Computed values

CuZn₄Ga (I4/mcm) | r²SCAN | mean Bader basin volume (Cu) 13.5 Å³ | mean Bader basin volume (Zn) 15.1 Å³ | mean Bader basin volume (Ga) 15.9 Å³
Ca6As2ON (P4/mmm) | r²SCAN | mean Bader basin volume (Ca) 14.2 Å³ | mean Bader basin volume (As) 44.7 Å³ | mean Bader basin volume (O) 15.3 Å³ | mean Bader basin volume (N) 18.2 Å³
Mg₃PtN (Pm3̄m) | r²SCAN | mean Bader basin volume (Mg) 5.4 Å³ | mean Bader basin volume (Pt) 38.0 Å³ | mean Bader basin volume (N) 18.1 Å³
RbLaSe₄ (P4/nbm) | r2SCAN+rVV10 | mean Bader basin volume (Rb) 28.9 Å³ | mean Bader basin volume (La) 21.4 Å³ | mean Bader basin volume (Se) 32.2 Å³
CrTh2N3 (Immm) | r²SCAN | mean Bader basin volume (Cr) 12.2 Å³ | mean Bader basin volume (Th) 18.6 Å³ | mean Bader basin volume (N) 12.8 Å³
Ca2Ag3Al5 (P-4m2) | r²SCAN | mean Bader basin volume (Ca) 14.7 Å³ | mean Bader basin volume (Ag) 26.4 Å³ | mean Bader basin volume (Al) 19.9 Å³
K2Zn3SiAs4 (C222) | r²SCAN | mean Bader basin volume (K) 22.2 Å³ | mean Bader basin volume (Zn) 14.6 Å³ | mean Bader basin volume (Si) 13.6 Å³ | mean Bader basin volume (As) 32.8 Å³
NiGaRhO4 (P4122) | r2SCAN+U | mean Bader basin volume (Ni) 8.3 Å³ | mean Bader basin volume (Ga) 9.1 Å³ | mean Bader basin volume (Rh) 11.3 Å³ | mean Bader basin volume (O) 11.1 Å³
Sr6MgW4O18 (P1) | r2SCAN+U | mean Bader basin volume (Sr) 16.9 Å³ | mean Bader basin volume (Mg) 5.0 Å³ | mean Bader basin volume (W) 9.5 Å³ | mean Bader basin volume (O) 15.0 Å³
UAsP (P4/nmm) | r²SCAN | mean Bader basin volume (U) 19.2 Å³ | mean Bader basin volume (As) 20.3 Å³ | mean Bader basin volume (P) 22.4 Å³
InSiP3 (Pnma) | r²SCAN | mean Bader basin volume (In) 17.5 Å³ | mean Bader basin volume (Si) 8.9 Å³ | mean Bader basin volume (P) 25.4 Å³
pyrochlore Lu₂Ir₂O₇ | r²SCAN | mean Bader basin volume (Lu) 11.6 Å³ | mean Bader basin volume (Ir) 12.6 Å³ | mean Bader basin volume (O) 11.3 Å³
HfZr₂Pd₂ (P4/mbm) | r²SCAN | mean Bader basin volume (Hf) 20.5 Å³ | mean Bader basin volume (Zr) 15.2 Å³ | mean Bader basin volume (Pd) 23.6 Å³
Pd₆PtAu₅ (Immm) | r²SCAN | mean Bader basin volume (Pd) 14.9 Å³ | mean Bader basin volume (Pt) 17.1 Å³ | mean Bader basin volume (Au) 17.0 Å³
Ba₂Zn (I4/mmm) | r2SCAN+rVV10 | mean Bader basin volume (Ba) 41.7 Å³ | mean Bader basin volume (Zn) 43.8 Å³
YHf₂Ir₃ (P4/mmm) | r²SCAN | mean Bader basin volume (Y) 14.6 Å³ | mean Bader basin volume (Hf) 11.9 Å³ | mean Bader basin volume (Ir) 23.9 Å³
C₁₀H₁₂BN₃O₂ (Pc) | r2SCAN+rVV10 | mean Bader basin volume (C) 9.8 Å³ | mean Bader basin volume (H) 5.2 Å³ | mean Bader basin volume (B) 1.6 Å³ | mean Bader basin volume (O) 17.4 Å³ | mean Bader basin volume (N) 13.0 Å³
CrRhGeO₆ (P4₂nm) | r2SCAN+U | mean Bader basin volume (Cr) 7.0 Å³ | mean Bader basin volume (Rh) 10.4 Å³ | mean Bader basin volume (Ge) 6.1 Å³ | mean Bader basin volume (O) 10.7 Å³
Ca₂IrZn₂ (Immm) | r²SCAN | mean Bader basin volume (Ca) 14.8 Å³ | mean Bader basin volume (Ir) 34.7 Å³ | mean Bader basin volume (Zn) 20.9 Å³
Hf₂TaMn₃ (P6₃/mmc) | r²SCAN | mean Bader basin volume (Hf) 15.8 Å³ | mean Bader basin volume (Ta) 20.6 Å³ | mean Bader basin volume (Mn) 15.9 Å³
Rb₃Ag₂CaF₉ (P3̄m1) | r²SCAN | mean Bader basin volume (Rb) 25.4 Å³ | mean Bader basin volume (Ag) 14.3 Å³ | mean Bader basin volume (Ca) 11.1 Å³ | mean Bader basin volume (F) 15.4 Å³
InAlTeO₆ (P3̄1c) | r²SCAN | mean Bader basin volume (In) 11.7 Å³ | mean Bader basin volume (Al) 3.1 Å³ | mean Bader basin volume (Te) 8.3 Å³ | mean Bader basin volume (O) 12.7 Å³
SrRh6Se8 (R-3) | r²SCAN | mean Bader basin volume (Sr) 19.0 Å³ | mean Bader basin volume (Rh) 16.1 Å³ | mean Bader basin volume (Se) 23.8 Å³
LiTlThCl₆ (P3̄1c) | r2SCAN+rVV10 | mean Bader basin volume (Li) 3.7 Å³ | mean Bader basin volume (Tl) 32.5 Å³ | mean Bader basin volume (Th) 20.2 Å³ | mean Bader basin volume (Cl) 34.8 Å³